{"compound": "4H-silicon carbide", "system": "cadmium at the silicon position (Cd_Si), 4H, q = 0, S = 1, Si(h) site, approx. Cs symmetry", "method": "HSE", "sum of C atomic spin populations [electrons]": 1.76, "sum of Cd atomic spin populations [electrons]": 0.15, "sum of Si atomic spin populations [electrons]": 0.09}
{"compound": "C", "space_group": "Fd-3m", "system": "Li on C's site, charge -2, spin 1/2, about C3v symmetry", "method": "HSE", "sum of C atomic spin populations [electrons]": 0.92, "sum of Li atomic spin populations [electrons]": 0.08}